First-principles data

We ran r2SCAN meta-GGA on tetragonal ZnAu2Pt in #99 and found that its cell parameter a is 2.884 Å and its c lattice constant is 7.646 Å.